First-principles data

Task: estimate the r2SCAN+rVV10 result for the reaction Si-O + HF → Si-F + H-O of one molecule with one Si-O bond in organosilicate glass (SiCOH) with CH3/Si = 2/3 (Si₂₇C₁₈O₄₅H₅₄ model) (at one 1.64 Å bond picked for a low transition state, with the attacked Si bonded to 3 O and 1 C, and the leaving O to 2 Si at an angle of 127° to the bond, at the transition state) (remark: the glass is a bond-switching model).
Answer: imaginary-mode wavenumber with the rest of the host held rigid 320 cm-1, distance between the attacked Si and the leaving O 1.80 Å, d(Si–F) between the attacked atom and the F from the molecule 1.99 Å, F–H distance (F from the molecule, H the transferred atom) 1.32 Å and O···H distance (leaving atom to transferred atom) 1.08 Å

Task: estimate the r2SCAN+rVV10 result for the reaction Si-O + HF → Si-F + H-O of one molecule with one Si-O bond in low-density a-SiO₂ (at one 1.61 Å bond picked for a low transition state, with the attacked Si bonded to 4 O, and the leaving O to 2 Si at an angle of 125° to the bond, at the transition state) (remark: the glass is a bond-switching model; the highest of 2 saddles).
Answer: imaginary-mode wavenumber with the rest of the host held rigid 669 cm-1, distance between the attacked Si and the leaving O 1.75 Å, d(Si–F) between the attacked atom and the F from the molecule 1.87 Å, F–H distance (F from the molecule, H the transferred atom) 1.20 Å and O···H distance (leaving atom to transferred atom) 1.18 Å

Task: estimate the r2SCAN+rVV10 result for the reaction Si-H + H2O → Si-OH + H2 of one molecule with one Si-H bond in hydrogenated amorphous silicon nitride (a-SiN:H, 20 at.% H, Si₄₄N₆₂H₂₆ supercell) (at one 1.48 Å bond picked as typical, with the attacked Si bonded to H at 1.48, N at 1.74, N at 1.75 and N at 1.78 Å, and the leaving H to 1 Si, at the transition state) (remark: the glass is a bond-switching model).
Answer: imaginary-mode wavenumber with the rest of the host held rigid 1078 cm-1, distance between the attacked Si and the leaving H 1.71 Å, d(Si–O) between the attacked atom and the O from the molecule 1.87 Å, O–H distance (O from the molecule, H the transferred atom) 1.24 Å and internuclear distance r between the leaving and transferred H atoms 0.98 Å

Q: What does r2SCAN+rVV10 give for the reaction Si-C + HCl → Si-Cl + H-C of one molecule with one Si-C bond in hydrogenated amorphous silicon carbonitride (SiCN:H) with 39% H (modelled as Si36N22C28H54) (at one 1.87 Å bond picked as typical, with the attacked Si bonded to 1 N and 3 C, and the leaving C to 2 H and 2 Si at angles of 105°, 113° and 117° to the bond, at the transition state) (remark: the glass is a bond-switching model; the highest of 2 saddles)?
A: The imaginary-mode wavenumber with the rest of the host held rigid is 62 cm-1, the distance between the attacked Si and the leaving C is 2.54 Å, the d(Si–Cl) between the attacked atom and the Cl from the molecule is 3.04 Å, the Cl–H distance (Cl from the molecule, H the transferred atom) is 2.12 Å and the C···H distance (leaving atom to transferred atom) is 1.13 Å.

Q: What does r2SCAN+rVV10 give for the reaction B-N + H2O → B-OH + H-N of one molecule with one B-N bond in H-containing amorphous SiBCN (8 at.% H, simulated as Si₂₈B₂₄N₅₄C₈H₁₀) (at one 1.43 Å bond picked as typical, with the attacked B bonded to 3 N, and the leaving N to 3 B at angles of 111° and 123° to the bond, at the transition state) (remark: the glass is a bond-switching model; the attacked bond doesn't fully break)?
A: The imaginary-mode wavenumber with the rest of the host held rigid is 1253 cm-1, the distance between the attacked B and the leaving N is 1.58 Å, the d(B–O) between the attacked atom and the O from the molecule is 1.60 Å, the O–H distance (O from the molecule, H the transferred atom) is 1.29 Å and the N···H distance (leaving atom to transferred atom) is 1.28 Å.